We ran r2SCAN with spin–orbit coupling on valence-band holes in α-lanthanum(III) sulfide (remark: The undoped crystal's own electrons and holes change the coefficient by 10 μV/K or more up to 10¹⁸ per cm³ at 900 K, and the second set's often at heavier doping and lower temperature too. Those values hang on the gap, and on giving electrons and holes the same relaxation time. r2SCAN usually makes a gap too narrow. HSE06 gives these bands a gap of 1.68 eV) and found that its Seebeck coefficient at 300 K (doping 1e+18 per cm³) is 577 μV/K, its Seebeck coefficient at 300 K (doping 1e+19 per cm³) is 385 μV/K, its Seebeck coefficient at 300 K (doping 1e+20 per cm³) is 223 μV/K and its Seebeck coefficient at 300 K (doping 1e+21 per cm³) is 98 μV/K.
We ran r2SCAN+rVV10 on ordered Hg0.5Cd0.5Te [#156] (at 300 kelvin) and found that its frequency below which heat is carried (50%) is 26 cm-1 and its frequency below which heat is carried (90%) is 74 cm-1.
When RhPtZn2 [Fm-3m] is calculated with PBEsol with spin–orbit coupling, the plasma energy is 5.8 eV, the root mean square Fermi speed is 0.74 ×10⁶ m/s, the states of both spins at Fermi level is 0.31 per eV per atom, the electron phonon coupling lambda is 0.10, the transport electron phonon coupling is 0.11 and the phonon energy below which half of the transport coupling lies is 14 meV.
We ran DFT (r2SCAN) on monosodium cyanamide [#57] and found that its rms displacement at 298 K (Na, a) is 0.142 Å, its rms displacement at 298 K (Na, b) is 0.137 Å, its rms displacement at 298 K (Na, c) is 0.126 Å, its rms displacement at 298 K (C, a) is 0.123 Å, its rms displacement at 298 K (C, b) is 0.110 Å and its rms displacement at 298 K (C, c) is 0.126 Å.
We ran DFT (r2SCAN) on Ca3PN [#62] (at 600 kelvin) and found that its lattice thermal conductivity is 1.9 W/(m K), its isotopically pure lattice thermal conductivity is 1.9 W/(m K), its lattice thermal conductivity in 100 nm grains is 1.7 W/(m K), its lattice thermal diffusivity is 0.97 mm²/s, its isochoric heat capacity is 1.93 MJ/(m³ K) and its heat capacity weighted anharmonic linewidth percent of frequency is 5.8.
When LiPrO2 [P21/c] (at 300 K) is calculated with DFT (r2SCAN), the lattice thermal conductivity (a) is 3.3 W/(m K), the lattice thermal conductivity (b) is 2.5 W/(m K) and the lattice thermal conductivity (c) is 2.7 W/(m K).
We ran DFT (r2SCAN) on GdScO3 [Pnma] and found that its mean phonon frequency (Gd) is 127 cm-1, its mean phonon frequency (Sc) is 302 cm-1 and its mean phonon frequency (O) is 399 cm-1.
We ran r2SCAN+rVV10 on Sr2MgSbAs [#36] and found that its nearest neighbours (Mg–As) is 2.67 Å, its nearest neighbours (Mg–Sb) is 2.94 Å and its nearest neighbours (Sr–As) is 3.06 Å.
When ThHTeI [R3m] (at 600 K) is calculated with r2SCAN+rVV10, the cubic forces at classical thermal displacements percent of harmonic is 25, the four phonon percent of heat carrying phonons scattering is 10 and the tunnelling percent of conductivity is 1.
When churchite-type YPO4·2H2O is calculated with r2SCAN+rVV10, the highest mode slope is -16.9 cm-1/GPa, the highest mode Gruneisen parameter is -0.39, the least Gruneisen parameter of modes from 50 cm-1 is -2.0 and the bulk modulus is 77 GPa.
In experiments on SrNb2O6 (monoclinic, P21/c), the density is 5.11 g/cm³ (298 K). When strontium metaniobate [#162] is calculated with DFT (r2SCAN), the energy above hull is 34 meV/atom, the cohesive energy is 6.62 eV/atom and the density is 4.73 g/cm³.
When ErNiP [#194] is calculated with DFT (r2SCAN), the resistivity at 300 K (a) is 25 μΩ cm and the resistivity at 300 K (c) is 36 μΩ cm.